| Formula | Case | Theory | Remark | gas-phase electronic contribution to ΔG‡ at 25 °C [kJ/mol] | Continuum solvation correction ΔΔG_solv to the free-energy barrier at 25 °C [kJ/mol] | Zero-point vibrational energy (ZPVE) contribution to the Gibbs energy of activation at 25 °C [kJ/mol] | Thermal contribution to the activation enthalpy (excluding zero-point energy) at 25 °C [kJ/mol] | −TΔS‡ at 25 °C [kJ/mol] |
|---|---|---|---|---|---|---|---|---|
| aqueous cleavage of the Ge-H bond of GeH(GeH3)2-H (a cluster model of germanium) by acid hydrolysis with H3O⁺ | explicit solvation by 3 extra waters, 1 molar etchant, direct channel, not via an adduct | ωB97M-V/SMD//B3LYP-D4 | this method missed its lab check; ωB97M-V's barriers for Ge and SiGe are far above those from measured etch rates | 62.3 | 24.8 | 0.6 | 0.1 | 52.6 |
| H2SO4-mediated Si–N bond cleavage in the Si(NH2)2F-NHSiH3 cluster model of SiN_x in water | 3 more waters included explicitly, 1 mol dm⁻³ etchant with its components already associated, proceeds associatively | ωB97M-V/SMD//B3LYP-D4 | this method missed its lab check; probably overstates the barrier, as another protonated group would leave first; ωB97M-V's Si-N barriers are far below those from measured etch rates | 13.7 | 37.5 | -10.5 | 2.4 | -6.6 |
| aqueous cleavage of the Si-N bond of Si(NHSiH3)3-NH2 (a cluster model of silicon nitride) by water (helped by acetic acid) | 1 M etchant, 3 more waters treated explicitly, associative channel | ωB97M-V/SMD//B3LYP-D4 | this method missed its lab check; ωB97M-V's Si-N barriers are far below those from measured etch rates | 69.9 | -46.9 | 7.5 | -5.6 | 14.4 |
| water attack on cluster-modeled SiGe (Ge(SiH3)2(OH)-SiH3) with Ge-Si bond rupture in aqueous solution | neat H₂O, direct path not via an adduct, 3 added explicit H₂O | ωB97M-V/SMD//B3LYP-D4 | this method missed its lab check; ωB97M-V's barriers for Ge and SiGe are far above those from measured etch rates | 132.9 | -11.9 | -2.5 | -0.7 | 46.2 |
| the aqueous oxidation of the In-N bond of InCl2(H2O)-NH2 (a cluster model of InN) by H2O2 | 3 further explicit waters, etchant at 1 mol/L, multistep oxidation | ωB97M-V/SMD//B3LYP-D4 | this method missed its lab check; probably too high, as this functional overestimates saddles with a long O-O bond; the metal has fewer neighbors than in many solids, so may react far more easily than its film; the metal may hold too few waters; ωB97M-V's barriers on metals are below measured ones | 131.1 | 15.0 | -6.3 | -0.6 | 2.0 |
| the aqueous cleavage of the Hf-N bond of Hf(NH2)3-NHHf(NH2)3 (a cluster model of a nitrogen-rich nitride of Hf) by OH⁻ | 3 further explicit waters, etchant at 1 mol/L, hydrolysis | ωB97M-V/SMD//B3LYP-D4 | this method missed its lab check; the metal has fewer neighbors than in many solids, so may react far more easily than its film; the metal may hold too few waters; ωB97M-V's barriers on metals are below measured ones; forms with a further bridge, which can be much lower, were left out | -75.8 | 126.8 | -1.4 | -3.6 | 8.3 |
| acid hydrolysis of the Si–N bond in the SiBN cluster model Si(NH2)3-NHBH2 by aqueous H3O⁺ | 1 M etchant, 3 more waters treated explicitly, associative channel | ωB97M-V/SMD//B3LYP-D4 | this method missed its lab check; probably overstates the barrier, as another protonated group would leave first; ωB97M-V's Si-N barriers are far below those from measured etch rates | 203.3 | -70.3 | -14.5 | -2.9 | 6.2 |
| water-induced Si–Si bond scission in the Si(OH)F2-SiH3 cluster model of silicon in aqueous solution | extra explicit H2O: 3, medium: pure water, mechanism: associative | ωB97M-V/SMD//B3LYP-D4 | this method missed its lab check | 124.4 | -75.5 | 0.9 | -1.9 | 45.6 |
| aqueous cleavage of the Sn-O bond of Sn(OH)3-OZn(OH)(H2O)2 (a cluster model of an oxide of In, Ga, Zn or Sn, such as IGZO or ITO) by H3PO4 | microsolvated by 3 extra waters, 1 mol/L etchant, metal binds the entering ligand first | ωB97M-V/SMD//B3LYP-D4 | this method missed its lab check; the metal has fewer neighbors than in many solids, so may react far more easily than its film; the metal may hold too few waters; ωB97M-V's barriers on metals are below measured ones; forms with a further bridge, which can be much lower, were left out | 22.2 | 36.3 | 2.0 | -5.4 | 10.3 |
| Si–C bond cleavage by aqueous HF2⁻ in the low-k organosilicate cluster model Si(OH)3-CH3 | 1 M etchant, 3 more waters treated explicitly, associative channel | ωB97M-V/SMD//B3LYP-D4 | this method missed its lab check; B3LYP-D4 and ωB97M-V disagree, so the saddle may be misplaced | 49.8 | 46.8 | 2.4 | 1.5 | 48.4 |
| the aqueous oxidation of the Si-Si bond of SiF-Si across the dimer of a nine-atom cage cut from Si(100) and capped with H (a cluster model of silicon) by H2O2 | 3 further explicit waters, etchant at 1 mol/L, multistep oxidation | ωB97M-V/SMD//B3LYP-D4 | this method missed its lab check | 4.4 | 23.9 | 1.0 | -1.6 | 58.1 |
| the aqueous cleavage of the Zn-O bond of Zn(OH)(H2O)2-OSn(OH)3 (a cluster model of an oxide of In, Ga, Zn or Sn, such as IGZO or ITO) by oxalic acid | 3 further explicit waters, etchant at 1 mol/L, a path on which the metal first binds the new group | ωB97M-V/SMD//B3LYP-D4 | this method missed its lab check; the vibrations don't confirm a saddle; the metal has fewer neighbors than in many solids, so may react far more easily than its film; the metal may hold too few waters; ωB97M-V's barriers on metals are below measured ones; forms with a further bridge, which can be much lower, were left out | 138.5 | -86.6 | -2.4 | -2.2 | 2.6 |
| breaking of the Ge-Te bond in a cluster model of GeTe, GeH2(OH)-TeGeH3, on reaction with OH⁻ in the aqueous phase | explicit solvation by 3 extra waters, 1 molar etchant, direct channel, not via an adduct | ωB97M-V/SMD//B3LYP-D4 | this method missed its lab check | -100.3 | 77.8 | 11.1 | -3.3 | 61.8 |
| HF-induced Si–Cl bond rupture in SiCl3-Cl in aqueous media | 1 M etchant, 3 more waters treated explicitly, associative channel | ωB97M-V/SMD//B3LYP-D4 | this method missed its lab check | 30.7 | -25.5 | 2.9 | 0.7 | 49.2 |
| Si-N cleavage reaction in silicon nitride wet etching by aqueous HF2⁻ (model cluster Si(NH2)3-NHSiF3) | 1 M etchant, 3 more waters treated explicitly, associative channel | ωB97M-V/SMD//B3LYP-D4 | this method missed its lab check; probably overstates the barrier, as another protonated group would leave first; ωB97M-V's Si-N barriers are far below those from measured etch rates | 56.1 | 42.9 | -21.2 | -1.8 | 2.2 |
| the aqueous cleavage of the Nb-N bond of NbO(OH)2-NHNbO(OH)2 (a cluster model of the oxidised surface of a nitride of Nb) by H2O2 (keeping its O-O bond) | 3 further explicit waters, etchant at 1 mol/L, a path on which the metal first binds the new group | ωB97M-V/SMD//B3LYP-D4 | this method missed its lab check; rough, as its top isn't a saddle; the metal has fewer neighbors than in many solids, so may react far more easily than its film; the metal may hold too few waters; ωB97M-V's barriers on metals are below measured ones; forms with a further bridge, which can be much lower, were left out | 7.1 | 51.4 | -11.6 | 4.4 | -11.8 |